Crystal & Symmetry & Method & Other spins edge below the valence band top [eV] & Other spins edge above the conduction band bottom [eV] \\
\hline
CrIn$_{2}$MgF$_{6}$ & I4/mmm, #139 & r2SCAN+U & 1.51 & 0.45 \\
VZrKF$_{7}$ & Pnna, #52 & r2SCAN+U & 4.36 & 0.05 \\
PuCsF$_{5}$ & C2/c, #15 & r2SCAN+U & 1.93 & 0.99 \\
Pd$_{2}$GdNaF$_{8}$ & I422, #97 & DFT-r2SCAN & 0.00 & 0.05 \\
VScNaCl$_{6}$ & P$\bar{3}$1c, #163 & r2SCAN+U & 2.24 & 0.04 \\
PuBaNaCl$_{6}$ & P$\bar{3}$1c, #163 & r2SCAN+U & 1.87 & 1.65 \\
Yb$_{2}$CoS$_{2}$O$_{14}$Te$_{2}$ & P$\bar{1}$, #2 & r2SCAN+U & 0.10 & 3.37 \\
RbCeNiF6 & P-31c & r2SCAN+U & 3.05 & 0.12 \\